DFT results

crystal & system & functional & remark & result \\
\hline
a-Si$_3$N$_4$ surface bearing 4.3 NH$_2$ groups and 4.3 NH groups per nm² & bis(ethylcyclopentadienyl)ruthenium adsorbed on a full inhibitor layer of phenol (bound by phenol → C6H5O* + H*; 1.7 per nm²), 1.16 nm² supercell & transition-state theory on rev-vdW-DF2//r2SCAN+rVV10 & not checked against measurements; one patch of a glass that a learned potential made; the slab has a lower form; with estimated vibrations & Arrhenius activation energy of molecular desorption (250 °C) 0.84 eV; log10 of the rate constant of molecular desorption in s⁻¹ (150 °C) 8.2; log10 of the rate constant of molecular desorption in s⁻¹ (250 °C) 10.1; log10 of the rate constant of molecular desorption in s⁻¹ (350 °C) 11.4 \\
amorphous SiO$_2$ surface bearing 4.1 OH groups per nm² & tricarbonyl(trimethylenemethane)ruthenium adsorbed on a full inhibitor layer of benzoic acid (bound by PhCOOH + OH* → C7H5O2* + H2O; 3.4 per nm²), less one molecule per cell,, 10 Pa gas pressure, 1.45 nm² cell & transition-state theory on rev-vdW-DF2//r2SCAN+rVV10 & not checked against measurements; one patch of a glass that a learned potential made; the slab has a lower form; with estimated vibrations & log10 of the equilibrium fractional coverage by the intact molecule, ignoring reactions (250 °C) -7.2 \\
Si(100)-(2×1) with one Si–OH and one Si–H per dimer and all Si–OH sites along the same edge of the row & tetrakis(dimethylamido)hafnium adsorbed on a full inhibitor layer of (dimethylamino)trimethylsilane (bound by SiMe3(NMe2) + H* → SiC3H9* + C2H7N; 3.4 per nm²), less one molecule per cell,, 1.18 nm² supercell & HSE06-D3(BJ)//r2SCAN+rVV10 & not checked against measurements & molecular adsorption energy (negative if bound) -0.90 eV \\
bare copper(111) & reaction C4H7O2* + H2O → nPrCOOH + OH* at a full inhibitor layer of butanoic acid (bound by nPrCOOH → C4H7O2* + ½ H2; 6.1 per nm²), 1.48 nm² supercell & rev-vdW-DF2//r2SCAN+rVV10 & r2SCAN+rVV10 missed its lab check on layers' densities and losses; a higher saddle may lie on the way; a lower path may exist & transition-state energy (relative to the separated reactants) 0.51 eV \\
bare ruthenium(0001) & reaction [C3H3N2]* + Ru(tmm)(CO)3 → [C3H3N2]Ru(tmm)(CO)2* + CO (Ru(tmm)(CO)3 = tricarbonyl(trimethylenemethane)ruthenium) at a full inhibitor layer of imidazole (bound by imidazole → C3H3N2* + ½ H2; 4.4 per nm²), less one molecule per cell,, 1.57 nm² supercell & rev-vdW-DF2//r2SCAN+rVV10 & not checked against measurements; other bonds change too & reaction energy (from the separated reactants to the adsorbed products) -1.70 eV; reaction energy (from the separated reactants to the separated products) 0.23 eV \\
w-CoO(0001) with a bridging OH density of 5.7 × 10¹⁴ cm⁻² (Co native oxide model) & reaction O-[C6H11]* + HfCl4 → O-HfCl3* + [C6H11]Cl at a full inhibitor layer of 3-hexyne (bound by hexyne + H* → C6H11*; 2.8 per nm²), 1.40 nm² supercell & r2SCAN+rVV10 & not checked against measurements; from a constrained structure, not a true saddle & transition-state energy (relative to the separated reactants) 2.41 eV; activation barrier (from the adsorbed state) 2.77 eV \\
amorphous WO3 with 4.1 OH per nm² (a model of tungsten's native oxide), carrying the product of O-H* + Ru(cymene)(chd) → O-Ru(chd)(cymene·H)* & reaction Ru(chd)(cymene·H)* + H2 → RuH(chd)* + cymene·H2 (with further changes of bonds), 10 Pa gas pressure, 1.46 nm² cell & transition-state theory on optB88-vdW//r2SCAN+rVV10 & not checked against measurements; one patch of a glass that a learned potential made; other bonds change too & Arrhenius activation energy of desorption of the gaseous product (250 °C) 1.55 eV; log10 of the rate constant of desorption of the gaseous product in s⁻¹ (250 °C) 4.6 \\
distorted cubic TaN(100), bare & HfCl4 adsorbed on a full inhibitor layer of 3-hexyne (bound by hexyne → C6H9* + ½ H2; 3.2 per nm²), less one molecule per cell,, 10 Pa gas pressure, 1.54 nm² cell & transition-state theory on optB88-vdW//r2SCAN+rVV10 & not checked against measurements; it binds more strongly between the inhibitors; its electronic state is in doubt; the ideal slab's distortion is peculiar to this cell; with estimated vibrations & log10 of the equilibrium fractional coverage by the intact molecule, ignoring reactions (250 °C) -3.9 \\
hydroxylated monoclinic ZrO2(-111), with 4.5 bridging OH per nm², carrying the product of O-H* + Ru(EtCp)(NC4H4) → O-Ru(EtCp)* + pyrrole & reaction Ru(EtCp)* + H2 → RuH* + EtCpH, 1.33 nm² supercell & rev-vdW-DF2//r2SCAN+rVV10 & not checked against measurements; the precursor's own reaction is doubtful & reaction energy (from the separated reactants to the separated products) 3.04 eV \\
TiC (100), bare & reaction Ru(tmm)(CO)3 → Ru(tmm)(CO)2* + CO* (Ru(tmm)(CO)3 = tricarbonyl(trimethylenemethane)ruthenium), 1.21 nm² supercell & optB88-vdW//r2SCAN+rVV10 & not checked against measurements & reaction energy (from the separated reactants to the adsorbed products, with the surface annealed) -1.11 eV \\
bare TiN(100) & reaction C7H5O2* → C7H5O* + O* at a full inhibitor layer of benzoic acid (bound by PhCOOH → C7H5O2* + ½ H2; 5.6 per nm²), 1.78 nm² cell & transition-state theory on r2SCAN+rVV10 & this method missed its lab check on layers' densities and losses; the products may lie far above their lowest places; with estimated vibrations & log10 of the reverse rate constant in s⁻¹ (250 °C) 9.5 \\
(0001) facet of hexagonal La$_2$O$_3$ bearing 10.0 hydroxyl (OH) groups per square nanometer & reaction [C4H9S]* + HfCl4 → Cl* + [C4H9S]HfCl3 at a full inhibitor layer of butanethiol (bound by BuSH + OH* → C4H9S* + H2O; 5.8 per nm²), 10 Pa gas pressure, 1.20 nm² cell & transition-state theory on rev-vdW-DF2//r2SCAN+rVV10 & not checked against measurements; a higher saddle may lie on the way; from a constrained structure, not a true saddle; other bonds change too; the slab has a lower form; the surface has many forms, and lower ones may exist; with estimated vibrations & log10 of the rate constant of the reaction from the adsorbed state in s⁻¹ (250 °C) -13.6 \\
amorphous Al2O3 with 7.2 OH per nm² & reaction O-H* + MoO2(acac)2 → O-MoO2(acac)* + Hacac (MoO2(acac)2 = bis(acetylacetonato)dioxomolybdenum) at a full inhibitor layer of aniline (bound by aniline + OH* → C6H6N* + H2O; 4.5 per nm²), 1.11 nm² cell, gas at 10 Pa & transition-state theory on r2SCAN+rVV10 & not checked against measurements; a surface atom is drawn up, over an unknown barrier; crowded by its periodic images; from a constrained structure, not a true saddle; one patch of a glass that a learned potential made; the final products' energy is unknown; the slab has a lower form; with estimated vibrations & log10 of the net rate per site in s⁻¹, ignoring competing reactions (150 °C) -56.0; log10 of the net rate per site in s⁻¹, ignoring competing reactions (250 °C) -46.2; log10 of the net rate per site in s⁻¹, ignoring competing reactions (350 °C) -39.5 \\
bare molybdenum(110) & MoO2Cl2 adsorbed on a full inhibitor layer of (dimethylamino)dimethyl(3,3,3-trifluoropropyl)silane (bound by SiMe2(C2H4CF3)(NMe2) → SiC7H15NF3* + ½ H2; 2.0 per nm²), 10 Pa gas pressure, 1.54 nm² cell & transition-state theory on r2SCAN+rVV10 & not checked against measurements; the adsorbed precursor is ionized, so this holds only at about one per cell; with estimated vibrations & log10 of the equilibrium fractional coverage by the intact molecule, ignoring reactions (400 °C) -7.0 \\
clean, unfunctionalized surface of amorphous HfO$_2$ & reaction Ru(PhEt)(Et-chd) → Ru(PhEt)* + Et-chd (Ru(PhEt)(Et-chd) = (1-ethyl-1,4-cyclohexadiene)(ethylbenzene)ruthenium), 1.19 nm² supercell & rev-vdW-DF2//r2SCAN+rVV10 & this method missed its lab check on desorption; one patch of a glass that a learned potential made & desorption energy of the gaseous product 0.76 eV \\
amorphous Ta2O5 with 4.7 OH per nm², carrying the product of O-H* + MoOCl4 → O-MoOCl3* + HCl & reaction MoOCl3* + H2 → MoHOCl2* + HCl, 1.27 nm² cell, gas at 10 Pa & transition-state theory on HSE06-D3(BJ)//r2SCAN+rVV10 & not checked against measurements; a lower path may exist; one patch of a glass that a learned potential made; the precursor's own reaction is doubtful; the slab has a lower form & Arrhenius activation energy of the reaction from the adsorbed state (250 °C) 1.03 eV; log10 of the rate constant of the reaction from the adsorbed state in s⁻¹ (250 °C) 0.5; log10 of the reverse rate constant in s⁻¹ (250 °C) 7.0; log10 of the reaction probability per collision (250 °C) -12.3 \\
Si$_{0.5}$Ge$_{0.5}$(100) with OH on each dimer's Si and H on its Ge, on alternate sides of the row & reaction Ge-H* + MoCl5 → Ge-MoCl4* + HCl at a full inhibitor layer of (dimethylamino)trimethylsilane (bound by SiMe3(NMe2) + H* → SiC3H9* + C2H7N; 3.3 per nm²), 10 Pa gas pressure, 1.22 nm² cell & transition-state theory on HSE06-D3(BJ)//r2SCAN+rVV10 & not checked against measurements; an electron may have moved between the precursor and the surface; from a constrained structure, not a true saddle; its electronic state is in doubt; one random arrangement of the alloy; the final products' energy is unknown; with estimated vibrations & log10 of the net rate per site in s⁻¹, ignoring competing reactions (250 °C) -29.9; log10 of the net rate per site in s⁻¹, ignoring competing reactions (400 °C) -23.3; log10 of the net rate per site in s⁻¹, ignoring competing reactions (550 °C) -19.0 \\
disordered RuO$_2$ layer on Ru(0001), with 3.8 OH per nm² (a model of ruthenium's native oxide) & reaction C4H9S* + H2 → BuSH + H* at a full inhibitor layer of butanethiol (bound by BuSH + OH* → C4H9S* + H2O; 3.8 per nm²), 10 Pa gas pressure, 1.57 nm² cell & transition-state theory on optB88-vdW//r2SCAN+rVV10 & r2SCAN+rVV10 missed its lab check on layers' densities and losses; a structure isn't fully relaxed; its electronic state is in doubt; one patch of a glass that a learned potential made & Arrhenius activation energy of the reaction from the adsorbed state (250 °C) 1.05 eV; log10 of the rate constant of the reaction from the adsorbed state in s⁻¹ (250 °C) 3.2; log10 of the reaction probability per collision (250 °C) -15.2 \\
bare cobalt(0001) & reaction C2H5O* + H2 → EtOH + H* at a full inhibitor layer of ethanol (bound by EtOH → C2H5O* + ½ H2; 5.4 per nm²), 1.47 nm² supercell & RPBE//r2SCAN+rVV10 & r2SCAN+rVV10 missed its lab check on layers' densities and losses & transition-state energy (relative to the separated reactants) 0.69 eV; reaction energy (from the separated reactants to the adsorbed products) -0.42 eV; reaction energy (from the separated reactants to the separated products) -0.98 eV; desorption energy of the gaseous product -0.55 eV \\
bare NiSi(010) surface, indexed in Pnma with b as the shortest axis & reaction Mo(CO)6 → MoC5O5* + CO*, 10 Pa gas pressure, 1.13 nm² cell & transition-state theory on optB88-vdW//r2SCAN+rVV10 & r2SCAN+rVV10 missed its lab check on sticking probabilities; the product can fall back, so it assumes a further step that takes 1 s; the slab has a lower form & log10 of the net rate per site in s⁻¹, ignoring competing reactions (150 °C) 1.1; log10 of the net rate per site in s⁻¹, ignoring competing reactions (250 °C) 0.8; log10 of the net rate per site in s⁻¹, ignoring competing reactions (350 °C) -0.1; log10 of the net rate per site in s⁻¹, ignoring competing reactions (450 °C) -1.9 \\
bare W(110) & reaction SiH(NMe2)3 → Si(NMe2)3* + H* (SiH(NMe2)3 = tris(dimethylamino)silane) at a full inhibitor layer of butanethiol (bound by BuSH → C4H9S* + ½ H2; 6.1 per nm²), 1.48 nm² cell, gas at 10 Pa & transition-state theory on rev-vdW-DF2//r2SCAN+rVV10 & not checked against measurements; from a constrained structure, not a true saddle; the inhibitors move aside, over an unknown barrier; with estimated vibrations & Arrhenius activation energy of the reaction from the adsorbed state (250 °C) 8.06 eV; log10 of the rate constant of the reaction from the adsorbed state in s⁻¹ (250 °C) -67.3; log10 of the reaction probability per collision (250 °C) -82.8 \\
H-terminated Ge(100)-(2×1), one H per surface dimer atom & reaction Ge-H* + SiHCl3 → Ge-Cl* + SiH2Cl2, 10 Pa gas pressure, 1.28 nm² cell & transition-state theory on r2SCAN+rVV10 & this method missed its lab check on sticking probabilities & log10 of the net rate per site in s⁻¹, ignoring competing reactions (150 °C) -13.4; log10 of the net rate per site in s⁻¹, ignoring competing reactions (250 °C) -10.8; log10 of the net rate per site in s⁻¹, ignoring competing reactions (350 °C) -8.9; log10 of the net rate per site in s⁻¹, ignoring competing reactions (450 °C) -7.6 \\
bare Pt(111) & reaction C2H3O2* → CH3* + CO2 at a full inhibitor layer of acetic acid (bound by AcOH → C2H3O2* + ½ H2; 7.2 per nm²), 1.67 nm² cell & transition-state theory on optB88-vdW//r2SCAN+rVV10 & r2SCAN+rVV10 missed its lab check on layers' densities and losses; a higher saddle may lie on the way & Arrhenius activation energy of the forward reaction (250 °C) 2.43 eV; log10 of the rate constant of the forward reaction in s⁻¹ (250 °C) -10.0; log10 of the reverse rate constant in s⁻¹ (250 °C) -10.8 \\